Simulation summary

compound, symmetry, system, theory, remark, result
Zr4CoPd, "P4/mcc, tetragonal", -, r2SCAN+rVV10, -, density of states within about 0.4 eV of the Fermi energy 1.044 states/eV per atom
CaAuPb2, "P4/nmm, tetragonal", -, HSE06, -, density of states within about 0.4 eV of the Fermi energy 0.402 states/eV per atom
γ2-Mn5Al8, R3m, "Li substituting for Al (next to 7 Al and 5 Mn), 1 in 16", r2SCAN, -, density of states within about 0.4 eV of the Fermi energy 0.472 states/eV per atom; spin polarization near the Fermi level -27.80 %; net μ_spin per cell 28.93 μB; max. atomic spin moment m_s 3.361 μB
K4W2OCl10, I4/mmm, -, PBEsol, -, density of states within about 0.4 eV of the Fermi energy 0.603 states/eV per atom
Cu3Au-type Ni3In, -, -, r2SCAN+rVV10, -, density of states within about 0.4 eV of the Fermi energy 0.726 states/eV per atom; spin polarization near the Fermi level -53.02 %; max. atomic spin moment m_s 0.354 μB
cubic zirconium nitride, -, "Rh_Zr, sublattice concentration 1/16", BEEF-vdW, -, density of states within about 0.4 eV of the Fermi energy 0.322 states/eV per atom
Mn2Fe9Co, "P-6m2, hexagonal", -, HSE06, not the ground state, density of states within about 0.4 eV of the Fermi energy 0.475 states/eV per atom; spin polarization near the Fermi level -49.68 %; max. atomic spin moment m_s 3.947 μB
TaCr2, I41/amd, -, LAK, -, density of states within about 0.4 eV of the Fermi energy 0.876 states/eV per atom
CaMg6Y, P-6m2, -, LDA, -, density of states within about 0.4 eV of the Fermi energy 0.655 states/eV per atom
YB6, Pm-3m, -, vdW-DF3-opt1, -, density of states within about 0.4 eV of the Fermi energy 0.124 states/eV per atom
TaMoS2Se2, "P3m1, trigonal", "Sb_Se (site 1 of 4), sublattice concentration 1/12", r2SCAN+D3(BJ), -, density of states within about 0.4 eV of the Fermi energy 0.505 states/eV per atom
ScZr4TiSi4, "P4/m, tetragonal", "Ge_Si, sublattice concentration 1/16", vdW-DF2, -, density of states within about 0.4 eV of the Fermi energy 0.845 states/eV per atom